Simulation summary

| crystal | functional | remark | result |
|---|---|---|---|
| the reaction Ir(CH2CHCH2)(CO)2* → Ir(CH2CHCH2)(CO)* + CO* on Ir(111) | harmonic transition-state theory on RPBE//rev-vdW-DF2 | - | log10 of the forward rate constant in s⁻¹ (200 °C) 11.1; log10 of the forward rate constant in s⁻¹ (300 °C) 11.5; log10 of the forward rate constant in s⁻¹ (400 °C) 11.7; log10 of the backward rate constant in s⁻¹ (300 °C, per site at unit coverages) 6.8 |
| Br atom transfer from adsorbed SiH2Br2 to the Si-terminated Mo3Si(110) surface, leaving SiH2Br* | harmonic transition-state theory on rev-vdW-DF2 | this method missed its lab check on barriers; it probably has a faster way to split | log10 of the forward rate constant in s⁻¹ (200 °C) 10.2; log10 of the forward rate constant in s⁻¹ (300 °C) 10.6; log10 of the forward rate constant in s⁻¹ (400 °C) 10.9; log10 of the backward rate constant in s⁻¹ (300 °C, per site at unit coverages) 9.3; log10 of the reaction probability per collision from the gas (300 °C) 0.0 |
| the reaction cyclo[CH2CH2CH2CH2CH]* → cyclo[CH2CH2CH2CHCH]* + H* on Al-terminated Al3Ti(110) | harmonic transition-state theory on r2SCAN+rVV10//rev-vdW-DF2 | the same calculation in rev-vdW-DF2 missed its lab check on barriers | log10 of the forward rate constant in s⁻¹ (200 °C) 3.0; log10 of the forward rate constant in s⁻¹ (300 °C) 4.7; log10 of the forward rate constant in s⁻¹ (400 °C) 5.9; log10 of the backward rate constant in s⁻¹ (300 °C, per site at unit coverages) 5.9 |
| splitting of CH3C(C)(CH3)NH2* into co-products CH3C(C)CH3* and NH2* on the (111) face of rhodium | harmonic transition-state theory on r2SCAN+rVV10//rev-vdW-DF2 | the same calculation in rev-vdW-DF2 missed its lab check on barriers; the slab's lower magnetic state isn't used | log10 of the forward rate constant in s⁻¹ (200 °C) 3.5; log10 of the forward rate constant in s⁻¹ (300 °C) 5.5; log10 of the forward rate constant in s⁻¹ (400 °C) 6.9; log10 of the backward rate constant in s⁻¹ (300 °C, per site at unit coverages) 1.3 |